Simulation summary

crystal	symmetry	system	method	remark	result
Mg2PtSn (110)	#123	8.9 Å thick layer	r²SCAN	-	WF 4.0 eV
Hf3Sn2S2Se8	#164	-	r2SCAN+D3(BJ)	-	lattice parameter along the a axis 3.748 Å; c-axis lattice parameter 30.78 Å
MgCd2Se2Te	P3m1	(11-20) surface, 4.4 Å film	GGA-PBEsol	-	ionization energy 5.8 eV
Sn3Ge2Si7	#8	neutral tin vacancy (next to 1 Ge, 1 Si and 2 Sn), 36 atoms/cell	GGA-PBEsol	-	near-Fermi-level density of states (DOS, window half-width ≈ 0.4 eV) 0.148 states/eV per atom
Ir2In3	#164	-	GGA-PBEsol	-	K_0 151 GPa
RuIr2NiAl4	#99	copper incorporated on the iridium sublattice (14-fold site), sublattice concentration 1/8	HSE	-	energy of substitution 2.2 eV
Zr2PdSb3	#115	titanium incorporated on the zirconium sublattice, 25% Ti doping	r2SCAN+SOC	-	near-Fermi-level density of states (DOS, window half-width ≈ 0.4 eV) 0.533 states/eV per atom
MgZn5S3Se3	#8	neutral sulfur vacancy (next to 4 Zn), 36 atoms per supercell, pure elements as reference	LDA	doubtful: it includes the strain energy of another functional's geometry	ΔE_f 4.3 eV
Ga3Al2BAs6	#156	neutral aluminum antisite on the gallium site (site 3 of 3), 48 atoms/cell	HSE	-	calculated largest gap near E_F 0.828 eV; calculated energy gap between occupied and unoccupied states 0.828 eV
rhombohedral LaAlO3	#167	boron incorporated on the aluminum sublattice, sublattice concentration 1/8	r²SCAN	-	lattice parameter along the a axis 5.411 Å; c-axis lattice parameter 13.11 Å; average distance from the dopant site to its 6 nearest neighbors 2.042 Å; ΔV_atom/V_atom 0.839 %
Ni2TeSe3	#166	ultrathin sheet, 2L	r2SCAN+D3(BJ)	-	calculated band gap 0.0 eV
Ti2RuSi2	P4/mbm	(100) surface, 6.1 Å film	N12	doubtful: it includes the strain energy of another functional's geometry	surface energy γ 2.8 J/m^2